We ran r²SCAN on CsGeI2Br (Pmmm) (+2% biaxial strain in the (001) plane, other dimensions held) and found that its minimum optical phonon frequency ω_min at the Γ point (imaginary modes negative) is -136.3 cm-1.
We ran PET-OMat-S (machine-learned potential) on the platinum palladium germanide PtPd3Ge4 (Pm, No. 6) and found that its minimum optical phonon frequency ω_min at the Γ point (imaginary modes negative) is 69.13 cm-1.
When cinnabar (mercuric sulfide) is calculated with revPBE+D3(BJ), the minimum optical phonon frequency ω_min at the Γ point (imaginary modes negative) is 34.95 cm-1.
When Ta3Zr2C3Si2 (R3m) is calculated with PET-OMAD-S (machine-learned potential), the minimum optical phonon frequency ω_min at the Γ point (imaginary modes negative) is 31.42 cm-1.
We ran MACE-MPA-0 (machine-learned potential) on the barium lead zirconium oxide Ba2PbZr3O9 (P4/mmm, No. 123) and found that its minimum optical phonon frequency ω_min at the Γ point (imaginary modes negative) is -94.18 cm-1.
We ran GGA-PBE on ordered Mg0.25Zn0.75O (I-42m, No. 121) and found that its minimum optical phonon frequency ω_min at the Γ point (imaginary modes negative) is 134.7 cm-1.
We ran MACE-MPA-0 (machine-learned potential) on Li2Sc2SiGe3O12 (P1, No. 1) and found that its minimum optical phonon frequency ω_min at the Γ point (imaginary modes negative) is 74.93 cm-1.
When WMoO6 (P4cc) (-1.5% biaxial strain in the (100) plane) is calculated with GGA-PBEsol, the minimum optical phonon frequency ω_min at the Γ point (imaginary modes negative) is -193.1 cm-1.
When HgCdSe2 (P3m1) (on the lattice of HgMgSe2) is calculated with GGA-PBE, the minimum optical phonon frequency ω_min at the Γ point (imaginary modes negative) is 20.37 cm-1.
When K4Pd3AuPb4 intermetallic (C222, No. 21) is calculated with SevenNet-0 (machine-learned potential), the minimum optical phonon frequency ω_min at the Γ point (imaginary modes negative) is 20.34 cm-1.
We ran PET-MAD-S 1.6+D3(BJ) (machine-learned potential) on strontium titanium oxide (SrTiO3) (R3m, No. 160) and found that its minimum optical phonon frequency ω_min at the Γ point (imaginary modes negative) is 58.02 cm-1.
We ran SevenNet-0 (machine-learned potential) on GeSi9 (R3m) and found that its minimum optical phonon frequency ω_min at the Γ point (imaginary modes negative) is 73.01 cm-1.